{"compound": "Pd-Ag-Bi compound Pd₆Ag₅Bi", "space_group": "Cmmm", "system": "(010) face, 18.7 Å thick", "method": "HSEsol", "work function [eV]": 4.7}
{"compound": "TiSn2Pt2Se10", "space_group": "C2/m", "system": "sheet, 2 layers", "method": "HSE06+D3(BJ)", "calculated band gap [eV]": 0.8}